compound & symmetry & theory & calculated E$_{g}$^dir (G0W0+SOC) [eV] & calculated minimum direct gap minus fundamental gap from G0W0 with spin-orbit coupling [eV] \\
\hline
CsNa$_{2}$SbSe$_{4}$ & I$\bar{4}$2m & G0W0 from r2SCAN (with r2SCAN's spin-orbit coupling added) & 3.42 & 0.02 \\
BiO$_{2}$ & C2/c & G0W0 from r2SCAN (with r2SCAN's spin-orbit coupling added) & 2.60 & 0.11 \\
Na$_{2}$W$_{4}$O$_{13}$ & P$\bar{1}$ & G0W0 from r2SCAN (with r2SCAN's spin-orbit coupling added) & 5.04 & 0.05 \\
TeSe & P1 & G0W0 from r2SCAN (with r2SCAN's spin-orbit coupling added) & 0.87 & 0.04 \\
LiSrAs & Pnma & G0W0 from r2SCAN (with r2SCAN's spin-orbit coupling added) & 2.10 & 0.00 \\
SbAsS3 & Pnma & G0W0 from r2SCAN (with r2SCAN's spin-orbit coupling added) & 2.07 & 0.15 \\
BiVO$_{4}$ & Cc & G0W0 from r2SCAN (with r2SCAN's spin-orbit coupling added) & 3.92 & 0.21 \\
ordered CdTe$_{0.5}$Se$_{0.5}$ & Pna2$_{1}$ & G0W0 from r2SCAN (with r2SCAN's spin-orbit coupling added) & 1.58 & 0.00 \\
PbSnSe$_{3}$ & Pnma & G0W0 from r2SCAN (with r2SCAN's spin-orbit coupling added) & 1.19 & 0.04 \\
Tl$_{4}$SnS$_{3}$ & P2$_{1}$/c & G0W0 from r2SCAN (with r2SCAN's spin-orbit coupling added) & 1.27 & 0.10 \\
MgAl$_{2}$SbAsSe$_{4}$ & R$\bar{3}$m & G0W0 from r2SCAN (with r2SCAN's spin-orbit coupling added) & 0.94 & 0.48 \\
SiTeSe & C2/m & G0W0 from r2SCAN (with r2SCAN's spin-orbit coupling added) & 2.35 & 0.23 \\